r2SCAN+D4 gives a sheet of LiCN4H2O a conduction band minimum below the vacuum level of 1.35 eV.
r2SCAN+SOC predicts that Ca_{Ba} (12-fold site) in tI32-BaGe3 (1 out of 8) (remark: doubtful: it includes the strain energy of another functional's geometry) has an energy of substitution of 0.48 eV.